Calculated properties

[Ag(NH3)2]⁺ in aqueous solution, linear structure, 2S + 1 = 1 by ωB97M-V/SMD//B3LYP-D4 with no outer waters → Ag IAO atomic charge 0.66 e, mean charge on an ammine (NH3) ligand from intrinsic atomic orbital analysis 0.17 e, charge of the most positive hydrogen atom in the intrinsic atomic orbital basis 0.342 e
neutral complex [AgI(H2O)] in water, linear structure, 2S + 1 = 1 by ωB97M-V/SMD//B3LYP-D4 with no outer waters → Ag IAO atomic charge 0.61 e, intrinsic atomic orbital (IAO) partial charge of the I ligand -0.71 e, sum of IAO atomic charges over the coordinated water molecule 0.09 e, charge of the most positive hydrogen atom in the intrinsic atomic orbital basis 0.437 e